DFT results

formula	symmetry	theory	result
orthorhombic BaLa₂TiO₅	Immm	r²SCAN+U	electrons per atom (filled shells, Ti 3d) 2.1; band centre from the Fermi level (filled shells, Ti 3d) -4.19 eV; electrons per atom (filled shells, O 2p) 4.9; band centre from the Fermi level (filled shells, O 2p) -5.16 eV
triclinic C₄H₂Cl₂O₃	P1̄	r²SCAN+rVV10	electrons per atom (filled shells, C 2p) 2.2; band centre from the valence band top (filled shells, C 2p) -5.49 eV; electrons per atom (filled shells, H 1s) 0.5; band centre from the valence band top (filled shells, H 1s) -5.46 eV; electrons per atom (filled shells, O 2p) 4.5; band centre from the valence band top (filled shells, O 2p) -3.50 eV
tetragonal ScTiRh₄Al₂	P4/mmm	DFT (r2SCAN)	electrons per atom (filled shells, Sc 3d) 1.8; band centre from the Fermi level (filled shells, Sc 3d) -3.30 eV; electrons per atom (filled shells, Ti 3d) 2.7; band centre from the Fermi level (filled shells, Ti 3d) -3.18 eV; electrons per atom (filled shells, Rh 4d) 8.4; band centre from the Fermi level (filled shells, Rh 4d) -3.48 eV
triclinic C₅H₆N₆S₄	P1̄	r²SCAN+rVV10	electrons per atom (filled shells, C 2p) 2.3; band centre from the valence band top (filled shells, C 2p) -6.00 eV; electrons per atom (filled shells, H 1s) 0.5; band centre from the valence band top (filled shells, H 1s) -7.48 eV; electrons per atom (filled shells, N 2p) 3.6; band centre from the valence band top (filled shells, N 2p) -4.98 eV